Simulation summary

At the PBEsol on HSE06 geometries level, a Be substitutional on Ga neighboring a Mg substitutional on Ga in wurtzite GaN (charge -1, spin 1/2, about C1 symmetry, nucleus: Ga with 4 N at 1.94 to 1.96 Å, 3.44 Å from the atom with the most spin) (remark: the sign means little, as η is near 1) shows a ⁶⁹Ga quadrupole coupling constant of -6.29 MHz.
According to ωB97M-V with measured sublimation enthalpies, the reaction 1/2 [Cu(Me-amd)]2(g) → Cu(s) + CH3NCCH2(g) + HCN(g) + 3/2 H2(g) (Me-amd: N,N'-dimethylacetamidinate) (remark: this method missed its lab check) has an enthalpy of reaction at 298 K of 2.66 eV.
According to r2SCAN+rVV10, a top Hf atom (originally bonded to 6 O) carrying 1 dmae (the surface has 1 H on its O atoms; dmae = 2-dimethylaminoethoxide) on clean monoclinic HfO2(-111) surface (in-plane supercell area: 1.31 nm2) has a Δz of the Hf atom (positive outward) of 0.12 Å and a number of surface bonds retained by the Hf atom of 5.
According to PW6B95-D3(BJ)//ωB97X-D3(BJ), the gas-phase reaction CoCp(CO)2 + Si(OCH3)(OSiH3)3 → Co(CH3O)(CO)2 + Si(OSiH3)3(cyclo[CHCHCHCHCH]) (second reactant: a molecular model of a methoxy group; surface modeled: silica) (remark: not checked against measurements) has a TS enthalpy at 298 K relative to separated reactants (singlet pathway, step 2 of 2) of 230.7 kJ/mol.
At the r2SCAN-D4//rev-vdW-DF2 level, the sublimation 1/2 Hf2(thd)2(OiPr)6(s) → HfC20H40O5(g) (molecular crystal, sp. gr. P-1, primitive cell with 1 formula unit, fully ordered model (real crystal disordered)) (remark: the same calculation in rev-vdW-DF2 missed its lab check on differences between like compounds) shows an energy of sublimation in the static-lattice approximation of 187.1 kJ/mol and an enthalpy of sublimation at 298 K of 183.4 kJ/mol.
At the r2SCAN level, a freestanding 3.11 nm (111) film of cubic Ir (Fm-3m) (14-atomic-layer slab, ordered N adsorption on the top side at a coverage of 7.8 × 10¹⁴ atoms/cm²) (remark: the adsorbed layer is unstable against desorbing as molecules) shows a separation of atomic planes 1 and 2 from the top after relaxation of 2.291 Å, a separation of atomic planes 2 and 3 from the top after relaxation of 2.201 Å and a separation of atomic planes 3 and 4 from the top after relaxation of 2.233 Å.
At the HSE06 on r2SCAN geometries level, an O atom (bonded to 3 In and 1 Zn at 2.14 to 2.25 Å) in amorphous In-Zn oxide (In:Zn = 5:1) (defect-free, quenched sample 6) (remark: such values missed their lab check; a learned potential made the glass) shows an oxygen-17 quadrupolar coupling C_Q of 2.32 MHz.
At the PBEsol on r2SCAN geometries level, a substitutional Ir impurity in cubic Mo (Im-3m) (remark: not checked against measurements) shows a solution energy of Ir relative to bulk Ir of 0.34 eV.